DFT results

DFT-r2SCAN gives NiRu₃Sb₈ (P2/m) a density of states at the Fermi level of 0.27 per eV per atom. DFT-r2SCAN predicts that Ca₃BiO₆ (R3̄) has a density of states at the Fermi level of 0.67 per eV per atom. DFT-r2SCAN predicts that Mo₆Ni₃IrN₂ (P2₁) has a density of states at the Fermi level of 0.62 per eV per atom. DFT-r2SCAN predicts that SrLaAuSi₃ (Fmmm) has a density of states at the Fermi level of 0.42 per eV per atom.